Crystal & Symmetry & Method & Result \\
\hline
HgV$_2$O$_2$F$_8$ & P$\bar{1}$, triclinic & r²SCAN+rVV10 & electrons per atom (filled shells, F 2p) 5.5; band centre from the valence band top (filled shells, F 2p) -2.31 eV \\
NbV$_2$WMo$_5$ & Cmc2$_1$, orthorhombic & r2SCAN & electrons per atom (filled shells, Nb 4d) 4.3; band centre from the Fermi level (filled shells, Nb 4d) -2.16 eV; electrons per atom (filled shells, V 3d) 3.8; band centre from the Fermi level (filled shells, V 3d) -1.62 eV; electrons per atom (filled shells, W 5d) 4.9; band centre from the Fermi level (filled shells, W 5d) -2.55 eV \\
Pb$_3$Si$_2$O$_7$ & R$\bar{3}$c, rhombohedral & r2SCAN & electrons per atom (filled shells, O 2p) 5.1; band centre from the valence band top (filled shells, O 2p) -3.25 eV \\
Ca$_4$Ta$_2$O$_9$ & P$\bar{3}$c1, trigonal & r2SCAN & electrons per atom (filled shells, Ta 5d) 2.4; band centre from the valence band top (filled shells, Ta 5d) -3.15 eV; electrons per atom (filled shells, O 2p) 5.1; band centre from the valence band top (filled shells, O 2p) -1.74 eV \\
TiVSe$_4$ & P2/m, monoclinic & r²SCAN+rVV10 & electrons per atom (filled shells, Ti 3d) 2.7; band centre from the Fermi level (filled shells, Ti 3d) -2.76 eV; electrons per atom (filled shells, V 3d) 3.7; band centre from the Fermi level (filled shells, V 3d) -2.18 eV; electrons per atom (filled shells, Se 4p) 4.4; band centre from the Fermi level (filled shells, Se 4p) -2.92 eV \\
YVO$_2$(SeO$_3$)$_2$ & Aem2, orthorhombic & r2SCAN & electrons per atom (filled shells, Y 4d) 1.1; band centre from the valence band top (filled shells, Y 4d) -3.95 eV; electrons per atom (filled shells, V 3d) 2.9; band centre from the valence band top (filled shells, V 3d) -3.70 eV; electrons per atom (filled shells, Se 4p) 2.0; band centre from the valence band top (filled shells, Se 4p) -5.40 eV \\
Sr8Fe2Ru2O13 & C2/m & r²SCAN+U & electrons per atom (filled shells, Fe 3d) 5.7; band centre from the valence band top (filled shells, Fe 3d) -6.68 eV; electrons per atom (filled shells, Ru 4d) 6.6; band centre from the valence band top (filled shells, Ru 4d) -2.43 eV; electrons per atom (filled shells, O 2p) 5.2; band centre from the valence band top (filled shells, O 2p) -3.62 eV \\
Mg2AgAu3 & C2/m & r2SCAN & electrons per atom (filled shells, Ag 4d) 9.9; band centre from the Fermi level (filled shells, Ag 4d) -5.18 eV; electrons per atom (filled shells, Au 5d) 9.8; band centre from the Fermi level (filled shells, Au 5d) -4.73 eV \\
Fe$_4$Ni$_3$Si & Immm, orthorhombic & r2SCAN & electrons per atom (filled shells, Fe 3d) 6.7; band centre from the Fermi level (filled shells, Fe 3d) -3.08 eV; electrons per atom (filled shells, Ni 3d) 8.8; band centre from the Fermi level (filled shells, Ni 3d) -2.64 eV; electrons per atom (filled shells, Si 3p) 3.2; band centre from the Fermi level (filled shells, Si 3p) -4.99 eV \\
PbIn2NpBr8 & P2/m & r²SCAN+U & electrons per atom (filled shells, Np 6d) 2.2; electrons per atom (filled shells, Np 5f) 3.9; band centre from the valence band top (filled shells, Np 5f) -2.27 eV; electrons per atom (filled shells, Br 4p) 5.3; band centre from the valence band top (filled shells, Br 4p) -2.61 eV \\
Ba$_4$Bi$_5$As$_2$ & P2/m, monoclinic & r²SCAN+rVV10 & electrons per atom (filled shells, As 4s) 1.8; band centre from the Fermi level (filled shells, As 4s) -10.65 eV; electrons per atom (filled shells, As 4p) 4.0; band centre from the Fermi level (filled shells, As 4p) -2.83 eV \\
Ca$_2$In$_8$Bi & P4/mmm, tetragonal & r2SCAN & electrons per atom (filled shells, Bi 6p) 3.0; band centre from the Fermi level (filled shells, Bi 6p) -2.96 eV \\
C$_7$H$_7$N$_2$O$_8$Pr & P$\bar{1}$, triclinic & r²SCAN+rVV10 & electrons per atom (filled shells, N 2p) 3.5; band centre from the valence band top (filled shells, N 2p) -3.99 eV; electrons per atom (filled shells, H 1s) 0.5; band centre from the valence band top (filled shells, H 1s) -6.09 eV \\
UCr$_2$Si$_2$ & I4/mmm, tetragonal & r2SCAN & electrons per atom (filled shells, Si 3p) 2.9; band centre from the Fermi level (filled shells, Si 3p) -3.10 eV \\
KSbS2 & P2/c & r²SCAN+rVV10 & electrons per atom (filled shells, K 3p) 6.0; band centre from the valence band top (filled shells, K 3p) -12.88 eV; electrons per atom (filled shells, Sb 5s) 1.8; band centre from the valence band top (filled shells, Sb 5s) -8.11 eV; electrons per atom (filled shells, Sb 5p) 2.5; electrons per atom (filled shells, S 3p) 4.8 \\
AuGe2SiP4 & Fmm2 & r2SCAN & electrons per atom (filled shells, Au 5d) 9.5; band centre from the Fermi level (filled shells, Au 5d) -5.36 eV; electrons per atom (filled shells, Ge 4s) 1.4; band centre from the Fermi level (filled shells, Ge 4s) -10.15 eV; electrons per atom (filled shells, Ge 4p) 2.4; electrons per atom (filled shells, Si 3p) 2.4 \\
ZrTeSe$_2$ & P2$_1$/m, monoclinic & r²SCAN+rVV10 & electrons per atom (filled shells, Zr 4d) 2.8; electrons per atom (filled shells, Te 5s) 1.9; band centre from the Fermi level (filled shells, Te 5s) -10.93 eV; electrons per atom (filled shells, Te 5p) 4.0; band centre from the Fermi level (filled shells, Te 5p) -2.75 eV; electrons per atom (filled shells, Se 4p) 4.5 \\
NbTe$_4$Br & C2/c, monoclinic & r²SCAN+rVV10 & electrons per atom (filled shells, Nb 4d) 4.4; electrons per atom (filled shells, Te 5s) 1.9; band centre from the valence band top (filled shells, Te 5s) -10.95 eV; electrons per atom (filled shells, Te 5p) 4.0; band centre from the valence band top (filled shells, Te 5p) -2.72 eV; electrons per atom (filled shells, Br 4p) 5.4 \\
Sr$_4$(CN$_2$)N$_2$ & Pnma, orthorhombic & r2SCAN & electrons per atom (filled shells, C 2p) 2.0; band centre from the valence band top (filled shells, C 2p) -6.79 eV; electrons per atom (filled shells, N 2p) 4.5; band centre from the valence band top (filled shells, N 2p) -2.28 eV \\
Zn2In2Ga15 & R-3m & r2SCAN & electrons per atom (filled shells, Ga 4s) 1.2; band centre from the Fermi level (filled shells, Ga 4s) -5.82 eV; electrons per atom (filled shells, Ga 4p) 2.0; band centre from the Fermi level (filled shells, Ga 4p) -3.95 eV \\
AuSn$_4$Te$_5$ & I4/mmm, tetragonal & r²SCAN+rVV10 & electrons per atom (filled shells, Au 5d) 9.7; band centre from the Fermi level (filled shells, Au 5d) -3.85 eV; electrons per atom (filled shells, Sn 5s) 1.8; band centre from the Fermi level (filled shells, Sn 5s) -6.47 eV; electrons per atom (filled shells, Sn 5p) 2.0; electrons per atom (filled shells, Te 5s) 1.8 \\
YbPd$_5$Ga$_2$ & I4/mmm, tetragonal & r2SCAN & electrons per atom (filled shells, Ga 4s) 1.0; band centre from the Fermi level (filled shells, Ga 4s) -7.53 eV; electrons per atom (filled shells, Ga 4p) 2.1; band centre from the Fermi level (filled shells, Ga 4p) -4.23 eV \\
Ba$_3$Pd$_4$Sb$_4$ & C2/m, monoclinic & r²SCAN+rVV10 & electrons per atom (filled shells, Ba 5p) 6.0; band centre from the Fermi level (filled shells, Ba 5p) -13.45 eV; electrons per atom (filled shells, Pd 4d) 9.5; band centre from the Fermi level (filled shells, Pd 4d) -2.92 eV; electrons per atom (filled shells, Sb 5s) 1.7; band centre from the Fermi level (filled shells, Sb 5s) -9.49 eV \\
MnSn2SbO8 & Cmmm & r²SCAN+U & electrons per atom (filled shells, Sb 5s) 0.7; band centre from the valence band top (filled shells, Sb 5s) -9.17 eV; electrons per atom (filled shells, Sb 5p) 1.1; band centre from the valence band top (filled shells, Sb 5p) -5.74 eV; electrons per atom (filled shells, O 2p) 5.1; band centre from the valence band top (filled shells, O 2p) -3.53 eV \\